Formula, Symmetry, Case, Functional, Remark, ¹⁷O NQCC [MHz], net spin within the atom's Voronoi cell [electrons]
polar orthorhombic HfO₂, Pca2₁, "strontium–strontium defect pair (Sr_Hf–Sr_Hf), charge -1, spin 1/2, about C1 symmetry, nucleus: O with 1 O at 1.46 Å, 2 Hf at 2.08 to 2.56 Å and 2 Sr at 2.38 to 2.51 Å, part of the defect, 3.41 Å from the atom with the most spin", r2SCAN on HSE06 geometries, the electron may be partly the host's own, -19.2, 0.000